1. a-InGaZnO$_{4}$ (cooling rate 270 K/ps), O atom (neighbours Zn at 1.87 Å (which has 4 O), Zn at 1.94 Å (4 O), In at 2.03 Å (5 O)), pristine, quenched model 3: LAK ΔSCF on r²SCAN geometries (remark: not checked against measurements; a learned potential made the glass) O 1s binding energy relative to the average for oxygen in the defect-free film -1.12 eV
2. SiO2 on Si(001), O atom (bonded to 2 Si at 1.60 to 1.65 Å with an angle of 129°; 3.4 Å from the defect's centre; 1.4 Å into the amorphous SiO2 from the interface) at a Si dangling bond (backed by three Si, a model of the Pb1 centre) (charge -1; 0.4 Å into the Si from the interface) in a stack: PBEsol ΔSCF on HSE06 geometries (remark: atoms' shifts narrowly missed their lab check; one small model of the interface) O 1s core-level shift relative to the same atom in the defect-free structure -0.72 eV, initial-state contribution to the O 1s core-level shift relative to the same atom without the defect -0.66 eV, O 1s chemical shift due to final-state effects, relative to the same atom in the defect-free system -0.06 eV
3. Al$_{2}$O$_{3}$/GaAs(001) stack (Ga-terminated substrate), O atom (bonded to 4 Al at 1.82 to 1.94 Å; 5.8 Å into the amorphous Al2O3 from the interface) in a stack: PBEsol ΔSCF on HSE06 geometries (remark: atoms' shifts narrowly missed their lab check; one small model of the interface) O 1s core-level shift with respect to the mean binding energy in the a-Al$_{2}$O$_{3}$ interior 0.61 eV, initial-state shift ΔE$_{B}$ of the O 1s level relative to its mean in the interior of the amorphous Al$_{2}$O$_{3}$ 0.59 eV, electronic relaxation contribution to the O 1s BE shift from the average over interior oxygen atoms of the amorphous Al$_{2}$O$_{3}$ 0.02 eV
4. non-crystalline In–Ga–Zn oxide with [In]:[Ga]:[Zn] = 5:1:6, O atom (neighbours Zn at 1.87 Å (which has 4 O), In at 2.03 Å (5 O), In at 2.14 Å (6 O); 2.9 Å from the defect) at an O vacancy (charge +2; the missing O was bonded to 2 In and 1 Ga; nearest metals In at 2.2 Å, Ga at 2.5 Å, Zn at 3.2 Å, Zn at 3.3 Å and In at 3.3 Å): LAK ΔSCF on r²SCAN geometries (remark: not checked against measurements; a learned potential made the glass; includes a lasting rearrangement of the glass; without the cell's charged background, about 0.2 eV higher per unit of positive charge) O 1s binding energy relative to the average for oxygen in the defect-free film -0.06 eV
5. cassiterite (tin dioxide), antimony–zinc complex (Sb$_\text{Sn}$–Zn$_\text{Sn}$), charge -1, atom: O with 1 Sb at 1.94 Å, 1 Sn at 2.04 Å and 1 Zn at 2.18 Å, 1.9 Å from the defect: HSE06 ΔSCF on r²SCAN geometries (remark: such values missed their lab check) binding-energy shift of the O 1s photoemission peak from its position in the defect-free material -0.64 eV
6. monoclinic HfO$_{2}$(001) film on an amorphous SiO$_{2}$ substrate, O atom (bonded to 4 Hf at 2.10 to 2.45 Å; 2.4 Å from the defect's centre; 2.5 Å into the monoclinic HfO2 from the interface) at an O vacancy (charge +1; spin moment 1 μB; 1.5 Å into the monoclinic HfO2 from the interface) in a stack: PBEsol ΔSCF on HSE06 geometries (remark: atoms' shifts narrowly missed their lab check; one small model of the interface; the mean of any spin-split line) O 1s XPS peak shift on the binding-energy scale, measured from the mean position inside the defect-free monoclinic-phase HfO$_{2}$ 0.70 eV
7. non-crystalline In–Ga–Zn oxide with [In]:[Ga]:[Zn] = 1:1:2, O atom (neighbours Ga at 1.85 Å (which has 5 O), In at 2.10 Å (5 O), In at 2.15 Å (6 O), Zn at 2.38 Å (5 O)), pristine, quenched model 5: r²SCAN ΔSCF (remark: not checked against measurements; a learned potential made the glass) O 1s binding energy relative to the average for oxygen in the defect-free film -0.15 eV
8. non-crystalline In–Ga–Zn oxide with [In]:[Ga]:[Zn] = 2:1:2, O atom (of those within 4 Å) whose 1s level changes most at interstitial H (charge -1): r²SCAN ΔSCF (remark: not checked against measurements; a learned potential made the glass; without the cell's charged background, about 0.2 eV higher per unit of positive charge; some sites aren't minima in HSE06; some sites include a lasting rearrangement of the glass; most sites probably have a lower form) mean O 1s core-level binding-energy shift over 16 sites (relative to the O mean in the defect-free film) -0.46 eV, minimum ΔE$_{B}$(O 1s) over 16 sites, referenced to the mean for O in the defect-free film -0.84 eV, O 1s core-level shift (CLS) from the mean O 1s BE of the defect-free film, maximum across 16 sites 0.11 eV, O 1s core-level shift (CLS) averaged over the 3 sites with 3 In as bonded neighbours and referenced to the mean O binding energy in the defect-free film -0.66 eV, O 1s core-level shift (CLS) averaged over the 3 sites with 1 In, 1 Ga and 1 Zn as bonded neighbours, referenced to the mean O binding energy in the defect-free film -0.79 eV, ΔBE(O 1s) vs. the defect-free film's O mean, avg. of the 3 sites bonded to 1 In + 3 Zn -0.42 eV